Q: What does HSE06 on r2SCAN geometries give for an O atom (bonded to 1 In, 1 Ga and 1 Zn; 3.44 Å from the defect) at an O vacancy holding one H (charge -1; as H on metal; the missing O was bonded to 1 In, 1 Ga and 1 Zn; nearest metals Ga at 1.8 Å, Zn at 2.1 Å, In at 2.3 Å, Zn at 2.9 Å and Zn at 3.2 Å) in low-density a-InGaZnO4 model with ρ = 5.24 g·cm⁻³ (remark: such values missed their lab check; a learned potential made the glass; it may ionize in a larger cell; metals trap two of the electrons, and in HSE06 such forms are almost never as stable as charge +1)?
A: The quadrupole coupling C_Q of ¹⁷O is 4.04 MHz.

Q: What does HSE06 on r2SCAN geometries give for an O atom (bonded to 2 In and 2 Ga; 2.76 Å from the defect) at an O vacancy (charge +2; the missing O was bonded to 2 In and 1 Ga; nearest metals In at 2.2 Å, In at 2.4 Å, Ga at 2.8 Å, Ga at 3.1 Å and Ga at 3.4 Å) in amorphous In-Ga oxide (In:Ga = 1:1) (remark: such values missed their lab check; a learned potential made the glass; includes a lasting rearrangement of the glass)?
A: The quadrupole coupling C_Q of ¹⁷O is -2.92 MHz.

Task: estimate the LAK on r2SCAN geometries result for an O atom (bonded to 2 In and 2 Ga at 1.86 to 2.31 Å) in amorphous In-Ga-Zn oxide (In:Ga:Zn = 3:1:1) (defect-free, quenched sample 4) (remark: such values missed their lab check; a learned potential made the glass).
Answer: quadrupole coupling C_Q of ¹⁷O -2.29 MHz

Q: What does r2SCAN give for an O atom (bonded to 2 Ga and 1 Zn; 3.27 Å from the defect) at an O vacancy holding one H (charge +1; as H on metal; the missing O was bonded to 3 Ga; nearest metals Ga at 1.7 Å, Ga at 1.8 Å, Ga at 2.2 Å, Ga at 3.5 Å and Ga at 3.5 Å) in Ga-Zn-O in the amorphous phase (Ga:Zn at. ratio 5:1) (remark: such values missed their lab check; a learned potential made the glass)?
A: The quadrupole coupling C_Q of ¹⁷O is 4.16 MHz and the field-gradient asymmetry η is 0.39.

Q: What does r2SCAN give for an O atom (bonded to 1 In and 3 Zn; to 4 Zn without the defect; 2.62 Å from the defect) at interstitial H (charge -1; as H on metal; nearest metals Zn at 1.7 Å, Zn at 1.7 Å, Zn at 1.8 Å, In at 2.9 Å and Zn at 3.3 Å) in amorphous In-Ga-Zn oxide (In:Ga:Zn = 5:1:6) (remark: such values missed their lab check; a learned potential made the glass; usually not the lowest form at this charge; includes a lasting rearrangement of the glass)?
A: The quadrupole coupling C_Q of ¹⁷O is 3.49 MHz and the field-gradient asymmetry η is 0.40.

Task: estimate the LAK on r2SCAN geometries result for an O atom (bonded to 2 Ga and 1 Zn; 3.47 Å from the defect) at an O vacancy holding one H (charge -1; as H on metal; the missing O was bonded to 3 Ga; nearest metals Ga at 1.8 Å, Ga at 2.2 Å, Ga at 2.4 Å, Ga at 2.8 Å and Zn at 3.2 Å) in amorphous In-Ga-Zn oxide (In:Ga:Zn = 1:4:1) (remark: such values missed their lab check; a learned potential made the glass; it may ionize in a larger cell; metals trap two of the electrons, and in HSE06 such forms are almost never as stable as charge +1).
Answer: quadrupole coupling C_Q of ¹⁷O 4.77 MHz

Q: What does HSE06 on r2SCAN geometries give for an O atom (bonded to 1 In and 3 Zn; 2.63 Å from the defect) at an O vacancy (charge +2; the missing O was bonded to 3 In and 1 Zn; nearest metals In at 2.0 Å, In at 2.2 Å, In at 2.6 Å, Zn at 2.8 Å and Zn at 2.9 Å) in amorphous In-Zn oxide (In:Zn = 1:3) (remark: such values missed their lab check; a learned potential made the glass; includes a lasting rearrangement of the glass)?
A: The quadrupole coupling C_Q of ¹⁷O is 2.69 MHz.

Task: estimate the r2SCAN with semicore states result for an O atom (bonded to 1 In, 2 Ga and 1 Zn at 1.89 to 2.30 Å) in amorphous In-Ga-Zn oxide (In:Ga:Zn = 1:3:2) (defect-free, quenched sample 7) (remark: such values missed their lab check; a learned potential made the glass; the sign means little, as η is near 1).
Answer: quadrupole coupling C_Q of ¹⁷O -1.69 MHz

Task: estimate the HSE06 on r2SCAN geometries result for an O atom (bonded to 2 Ga and 1 Zn; 3.21 Å from the defect) at interstitial H (charge -1; as H on metal; nearest metals Zn at 1.6 Å, Zn at 1.7 Å, Zn at 2.4 Å, Zn at 2.8 Å and Ga at 3.5 Å) in Ga-Zn-O in the amorphous phase (Ga:Zn at. ratio 2:1) (remark: such values missed their lab check; a learned potential made the glass; usually not the lowest form at this charge; includes a lasting rearrangement of the glass).
Answer: quadrupole coupling C_Q of ¹⁷O 5.65 MHz

Task: estimate the LAK on r2SCAN geometries result for an O atom (bonded to 2 In and 1 Zn; 2.57 Å from the defect) at an O vacancy (charge +2; the missing O was bonded to 2 In and 1 Zn; nearest metals In at 2.1 Å, Zn at 2.2 Å, In at 2.3 Å, Zn at 2.9 Å and In at 2.9 Å) in amorphous In-Zn oxide (In:Zn = 1:1) (remark: such values missed their lab check; a learned potential made the glass).
Answer: quadrupole coupling C_Q of ¹⁷O 5.29 MHz

Q: What does r2SCAN give for an O atom (bonded to 3 Ga; 2.83 Å from the defect) at interstitial H (charge -1; as H on metal; nearest metals Ga at 1.5 Å, Ga at 2.7 Å, Ga at 2.9 Å, Ga at 3.1 Å and Ga at 3.4 Å) in a-Ga2O3 (remark: such values missed their lab check; a learned potential made the glass; usually not the lowest form at this charge)?
A: The quadrupole coupling C_Q of ¹⁷O is 5.63 MHz and the field-gradient asymmetry η is 0.33.

Task: estimate the HSE06 on r2SCAN geometries result for an O atom (of a hydroxyl; neighbours Zn at 1.98 Å (which has 5 O), Zn at 2.05 Å (4 O), In at 2.33 Å (6 O); H at 1.002 Å; 1.0 Å from the defect) at interstitial H (charge +1; as a hydroxyl; nearest metals Zn at 2.2 Å, Zn at 2.4 Å, Zn at 2.5 Å, Ga at 2.5 Å and In at 2.7 Å) in amorphous In-Ga-Zn oxide (In:Ga:Zn = 1:1:2) (remark: such values missed their lab check; a learned potential made the glass).
Answer: quadrupole coupling C_Q of ¹⁷O -3.85 MHz and field-gradient asymmetry η 0.11

Q: What does LAK on r2SCAN geometries give for an O atom (bonded to 1 In and 3 Zn; 2.59 Å from the defect) at interstitial H (charge -1; as a hydroxyl; nearest metals Zn at 2.3 Å, Zn at 2.4 Å, Zn at 2.4 Å, Zn at 2.5 Å and In at 2.8 Å) in amorphous In-Zn oxide (In:Zn = 1:5) (remark: such values missed their lab check; a learned potential made the glass; it may ionize in a larger cell; metals trap two of the electrons, and in HSE06 such forms are almost never as stable as charge +1)?
A: The quadrupole coupling C_Q of ¹⁷O is -1.79 MHz.

Q: What does HSE06 on r2SCAN geometries give for an O atom (bonded to 4 In; 3.33 Å from the defect) at an O vacancy (charge 0; the missing O was bonded to 2 In and 1 Ga; nearest metals In at 1.6 Å, In at 1.8 Å, Ga at 2.8 Å, In at 3.2 Å and In at 3.9 Å) in amorphous InGaZnO_x (In/Ga/Zn molar ratio 4/1/1) (remark: such values missed their lab check; a learned potential made the glass; includes a lasting rearrangement of the glass)?
A: The quadrupole coupling C_Q of ¹⁷O is 3.02 MHz.

Q: What does LAK on r2SCAN geometries give for an O atom (bonded to 3 In and 1 Zn; 2.91 Å from the defect) at an O vacancy (charge 0; the missing O was bonded to 1 In, 1 Ga and 2 Zn; nearest metals Ga at 1.7 Å, In at 1.9 Å, Zn at 2.4 Å, Zn at 2.9 Å and Zn at 2.9 Å) in amorphous In-Ga-Zn oxide (In:Ga:Zn = 3:1:2) (remark: such values missed their lab check; a learned potential made the glass; includes a lasting rearrangement of the glass)?
A: The quadrupole coupling C_Q of ¹⁷O is 2.38 MHz.

Q: What does HSE06 on r2SCAN geometries give for an O atom (bonded to 1 In and 2 Ga; to 2 In and 2 Ga without the defect; 1.64 Å from the defect) at interstitial H (charge -1; as a hydroxyl; nearest metals Zn at 2.4 Å, Ga at 2.5 Å, In at 2.5 Å, In at 3.0 Å and Ga at 3.2 Å) in amorphous In-Ga-Zn oxide (In:Ga:Zn = 2:2:1) (remark: such values missed their lab check; a learned potential made the glass; it may ionize in a larger cell; metals trap two of the electrons, and in HSE06 such forms are almost never as stable as charge +1; the sign means little, as η is near 1)?
A: The quadrupole coupling C_Q of ¹⁷O is 4.16 MHz.

Task: estimate the r2SCAN with semicore states result for an O atom (bonded to 1 Ga and 2 Zn at 1.84 to 2.02 Å) in amorphous InGaZnO_x (In/Ga/Zn molar ratio 1/1/4) (defect-free, quenched sample 1) (remark: such values missed their lab check; a learned potential made the glass).
Answer: quadrupole coupling C_Q of ¹⁷O 3.65 MHz

Task: estimate the HSE06 on r2SCAN geometries result for an O atom (bonded to 1 In, 1 Ga and 2 Zn; 3.05 Å from the defect) at interstitial H (charge -1; as a hydroxyl; nearest metals Zn at 2.4 Å, Zn at 2.5 Å, In at 2.6 Å, In at 2.6 Å and In at 2.7 Å) in amorphous InGaZnO_x (In/Ga/Zn molar ratio 2/1/3) (remark: such values missed their lab check; a learned potential made the glass; metals trap two of the electrons, and in HSE06 such forms are almost never as stable as charge +1; includes a lasting rearrangement of the glass).
Answer: quadrupole coupling C_Q of ¹⁷O 3.51 MHz

Task: estimate the r2SCAN with semicore states result for an O atom (bonded to 4 In at 2.10 to 2.45 Å) in In-Ga-O in the amorphous phase (In:Ga at. ratio 3:1) (defect-free, quenched sample 2) (remark: such values missed their lab check; a learned potential made the glass).
Answer: quadrupole coupling C_Q of ¹⁷O 4.41 MHz

Task: estimate the r2SCAN result for an O atom (bonded to 1 In and 2 Zn; 2.58 Å from the defect) at an O vacancy (charge +2; the missing O was bonded to 1 In, 1 Ga and 2 Zn; nearest metals Zn at 2.0 Å, Zn at 2.3 Å, In at 2.6 Å, Ga at 2.9 Å and Ga at 3.2 Å) in amorphous InGaZnO_x (In/Ga/Zn molar ratio 5/1/3) (remark: such values missed their lab check; a learned potential made the glass; includes a lasting rearrangement of the glass).
Answer: quadrupole coupling C_Q of ¹⁷O 4.54 MHz and field-gradient asymmetry η 0.04

Q: What does HSE06 on r2SCAN geometries give for an O atom (bonded to 3 Ga; 3.96 Å from the defect) at interstitial H (charge -1; as a hydroxyl; nearest metals Ga at 2.5 Å, Ga at 2.5 Å, Ga at 2.7 Å, Ga at 3.0 Å and Ga at 3.1 Å) in In-Ga-O in the amorphous phase (In:Ga at. ratio 1:5) (remark: such values missed their lab check; a learned potential made the glass; metals trap two of the electrons, and in HSE06 such forms are almost never as stable as charge +1; includes a lasting rearrangement of the glass)?
A: The quadrupole coupling C_Q of ¹⁷O is 6.77 MHz.

Q: What does HSE06 on r2SCAN geometries give for an O atom (bonded to 2 In and 1 Zn; 4.00 Å from the defect) at interstitial H (charge -1; as a hydroxyl; nearest metals In at 2.3 Å, Zn at 2.5 Å, In at 2.6 Å, Zn at 2.8 Å and In at 2.9 Å) in amorphous InGaZnO_x (In/Ga/Zn molar ratio 4/2/3) (remark: such values missed their lab check; a learned potential made the glass; metals trap two of the electrons, and in HSE06 such forms are almost never as stable as charge +1; includes a lasting rearrangement of the glass)?
A: The quadrupole coupling C_Q of ¹⁷O is -2.73 MHz.

Q: What does LAK on r2SCAN geometries give for an O atom (bonded to 4 In; 2.70 Å from the defect) at interstitial H (charge +1; as a hydroxyl; nearest metals In at 2.7 Å, In at 2.7 Å, In at 2.8 Å, In at 3.1 Å and In at 3.3 Å) in a-In2O3 (remark: such values missed their lab check; a learned potential made the glass; includes a lasting rearrangement of the glass)?
A: The quadrupole coupling C_Q of ¹⁷O is 1.95 MHz.

Q: What does LAK on r2SCAN geometries give for an O atom (neighbours Ga at 1.82 Å (which has 4 O), Zn at 2.02 Å (5 O), In at 2.14 Å (6 O); 2.63 Å from the defect) at an O vacancy holding one H (charge -1; as H on metal; the missing O was bonded to 1 In, 1 Ga and 1 Zn; nearest metals Zn at 1.9 Å, In at 2.2 Å, Ga at 2.4 Å, Ga at 3.0 Å and Ga at 3.4 Å) in amorphous InGaZnO_x (In/Ga/Zn molar ratio 2/1/1) (remark: such values missed their lab check; a learned potential made the glass; metals trap two of the electrons, and in HSE06 such forms are almost never as stable as charge +1; includes a lasting rearrangement of the glass)?
A: The quadrupole coupling C_Q of ¹⁷O is 4.48 MHz and the field-gradient asymmetry η is 0.84.